Computed values

With r²SCAN, we obtain for Si₃Y₄Zr (space group P3̄1m, no. 162) a shear modulus of elasticity of 56.3 GPa, a modulus of elasticity in tension of 137 GPa, a Poisson ratio of 0.22, a theoretical density of 4.70 g/cm³, a bulk modulus (K) of 80.5 GPa and a universal anisotropy index A^U of 0.06. Calculations on AlMnO₆Te (space group C2/c, no. 15) with r2SCAN+U yield a shear modulus of elasticity of 82.6 GPa, a modulus of elasticity in tension of 212 GPa, a Poisson ratio of 0.29, a theoretical density of 5.47 g/cm³, a bulk modulus (K) of 159 GPa and a universal anisotropy index A^U of 0.70.